{"formula": "C2H2 adsorbed on Si(111), with one H on each top Si atom", "case": "coverage 0.87 per nm², intact", "xc": "r2SCAN+rVV10", "smallest interatomic distance between non-bonded adsorbate C and surface H atoms [Å]": 3.01, "largest change in C-H bond length on adsorption [Å]": 0.001, "largest C-C bond length change, adsorbed minus free molecule [Å]": 0.000}